Compound, Symmetry, Case, Theory, Remark, Result
SnZn2Hf3, "P4/mmm, #123", -, r2SCAN-L, -, density of states within about 0.2 eV of the Fermi level 0.682 states/eV per atom
B19 MoIr, Pmma, -2% biaxial strain in the (001) plane, DFT-HSE06, -, "density of states within about 0.2 eV of the Fermi level 0.556 states/eV per atom; mean Fermi velocity 6.496 10⁵ m/s; energy relative to the unstrained cell 28.71 meV/atom; mean in-plane stress, positive in tension -16.20 GPa"
CdPt3, "P4/mmm, #123", -, r2SCAN+rVV10, -, density of states within about 0.2 eV of the Fermi level 1.056 states/eV per atom; mean Fermi velocity 3.750 10⁵ m/s
AlWTaTi, "F-43m, #216", -, SOGGA, "doubtful: the average over energy may be far from the value at the Fermi level itself, and can even change the other way", density of states within about 0.2 eV of the Fermi level 0.345 states/eV per atom
Pt3SSe5, "P3m1, #156", -, HSE06+D3(BJ), doubtful: it relaxed to a cell whose proportions differ from the given one's by over 8%, density of states within about 0.2 eV of the Fermi level 0.165 states/eV per atom
ZnAgAl, "P-6m2, #187", in the unit cell of MgAgZn, AM05, -, density of states within about 0.2 eV of the Fermi level 0.338 states/eV per atom; mean Fermi velocity 9.173 10⁵ m/s
CuIrHf, "Cmcm, #63", "biaxial ε∥ = -0.8%, (010) plane", HSE12+SOC, -, "density of states within about 0.2 eV of the Fermi level 0.407 states/eV per atom; energy relative to the unstrained cell 1.572 meV/atom; mean in-plane stress, positive in tension -2.024 GPa"
Y5Te, "P4/mmm, #123", -, DFT-PBEsol, "doubtful: the average over energy may be far from the value at the Fermi level itself, and can even change the other way", density of states within about 0.2 eV of the Fermi level 1.395 states/eV per atom
AlAgZr2, "Pmmm, #47", -, MS-B86bl, -, density of states within about 0.2 eV of the Fermi level 0.868 states/eV per atom; mean Fermi velocity 3.946 10⁵ m/s
La3Te2S, "P-3m1, #164", pressurized to 6 GPa, SCAN+rVV10, -, density of states within about 0.2 eV of the Fermi level 0.591 states/eV per atom
EuSi2, "I4/mmm, #139", -, DFT-HSE06, -, density of states within about 0.2 eV of the Fermi level 0.402 states/eV per atom; spin polarisation near the Fermi level 17.47 %; largest spin moment on one atom 6.864 μB
NiIr3, "R-3m, #166", -, DFT-r2SCAN, -, density of states within about 0.2 eV of the Fermi level 1.040 states/eV per atom; mean Fermi velocity 4.824 10⁵ m/s; spin polarisation near the Fermi level -22.01 %; largest spin moment on one atom 0.653 μB
PbIn2Au2Sb, "R3m, #160", -, DFT-r2SCAN, -, density of states within about 0.2 eV of the Fermi level 0.323 states/eV per atom
CaIrSn, P4/nmm, at 3 GPa, DFT-HSE06, -, density of states within about 0.2 eV of the Fermi level 0.367 states/eV per atom
D022 TaAl3, I4/mmm, "+2% biaxial strain in the (001) plane, other dimensions held", DFT-r2SCAN, -, "density of states within about 0.2 eV of the Fermi level 0.156 states/eV per atom; mean Fermi velocity 3.201 10⁵ m/s; energy relative to the unstrained cell 13.79 meV/atom; mean in-plane stress, positive in tension 6.728 GPa"
Au3ZnGa2, P4/mmm, -, vdW-DF, -, density of states within about 0.2 eV of the Fermi level 0.259 states/eV per atom
fcc Cu, -, under +3.6% shear between [001] and [110], HSEsol, -, density of states within about 0.2 eV of the Fermi level 0.224 states/eV per atom; mean Fermi velocity 14.51 10⁵ m/s; energy relative to the unstrained cell 2.384 meV/atom; shear stress 2.163 GPa
AlCu2Ti, "P6_3/mmc, #194", -, r2SCAN-L, -, density of states within about 0.2 eV of the Fermi level 0.438 states/eV per atom
ZnTi, "P4/mmm, #123", -, LDA (VWN), -, density of states within about 0.2 eV of the Fermi level 1.055 states/eV per atom; mean Fermi velocity 3.043 10⁵ m/s
AgPtSc2, "P4/mmm, #123", in the unit cell of Sc2NiAg, DFT-PBEsol, -, density of states within about 0.2 eV of the Fermi level 0.751 states/eV per atom; mean Fermi velocity 4.723 10⁵ m/s
HfCoNiSi3, R3m, at 6 GPa, DFT-r2SCAN, -, density of states within about 0.2 eV of the Fermi level 0.312 states/eV per atom
MgHfPtZn, F-43m, -0.75% biaxial strain in the (001) plane, HSE12s, -, "density of states within about 0.2 eV of the Fermi level 0.371 states/eV per atom; mean Fermi velocity 5.062 10⁵ m/s; energy relative to the unstrained cell 0.687 meV/atom; mean in-plane stress, positive in tension -0.893 GPa"
Ba2ZnAgN, P4/mmm, -, DFT-HSE06, -, density of states within about 0.2 eV of the Fermi level 0.574 states/eV per atom
Pt2Ag5, C2/m, -, DFT-HSE06, -, density of states within about 0.2 eV of the Fermi level 0.222 states/eV per atom
Hg2GeSiAs4, I-42m, -, DFT (LDA), -, density of states within about 0.2 eV of the Fermi level 0.218 states/eV per atom
PtNO2F6, "Cmmm, #65", pressurized to 1.5 GPa, DFT-r2SCAN, -, density of states within about 0.2 eV of the Fermi level 0.542 states/eV per atom; spin polarisation near the Fermi level -94.51 %; largest spin moment on one atom 0.415 μB
Mo3Nb5, "P4/mmm, #123", -, HSE12s, -, density of states within about 0.2 eV of the Fermi level 0.742 states/eV per atom
GaScY, "P4/nmm, #129", in the unit cell of YScSn, mBEEF, -, density of states within about 0.2 eV of the Fermi level 1.050 states/eV per atom
Sc5Co4Ni, P4/mmm, -, DFT (LDA), -, density of states within about 0.2 eV of the Fermi level 0.662 states/eV per atom; largest spin moment on one atom 0.000 μB
Ge3PbC4, Pm, -, DFT (LDA), -, density of states within about 0.2 eV of the Fermi level 0.215 states/eV per atom
La2Sc, "C2/c, #15", -, DFT (LDA), -, density of states within about 0.2 eV of the Fermi level 1.840 states/eV per atom
Ca2Zn2GeSn, P-6m2, on the lattice of Sr2Zn2GeSn, AM05+SOC, -, density of states within about 0.2 eV of the Fermi level 0.333 states/eV per atom